When a surface Si atom (bonded to 3 Si, and to N of the adsorbate; 0.4 Å below the adsorbate-free surface's top heavy atom; one of 2 alike) beside intact adsorbed Ti(NMe2)4 on Si(100)-p(2×2) (clean, buckled dimers) (coverage 0.85 per nm²) is calculated with HSE06 ΔSCF on r²SCAN+rVV10 geometries (remark: its lab check passed, but had no case like this; partly dissociated, with a bond stretched by over 18%), the Si 2p3/2 core-electron binding energy (CEBE) from the adsorbate-free substrate's vacuum level on a scale anchored to one measured line is 104.76 eV and the ΔBE(Si 2p3/2) vs. the substrate peak is 0.47 eV.

We ran r²SCAN ΔSCF on r²SCAN+rVV10 geometries on α-cristobalite SiO2(101) with 4.9 NH2 per nm² (remark: its lab check passed, but had no case like this; one of several forms of this termination; the surface is metastable, as it has a lower form) and found that its EB(Si 2p3/2) (interior site ~4 Å deep, E_vac = 0, calibrated to one experimental line) is 107.02 eV and its EB(O 1s) (interior site ~4 Å deep, E_vac = 0, calibrated to one experimental line) is 536.35 eV.